DFT results

r2SCAN on HSE06 geometries predicts that Al on Si's site next to interstitial C in 4H-SiC (space group P63mc) (4H polytype, charge 0, spin 1/2, on the quasi-cubic site of Si, about Cs symmetry, nucleus: Al with 5 C at 1.94 to 2.17 Å, part of the defect, 2.17 Å from the atom with the most spin) has a ²⁷Al C_Q of 17.8 MHz and a ∫(ρ↑ − ρ↓) dV over the atom's Voronoi cell of -0.001 electrons.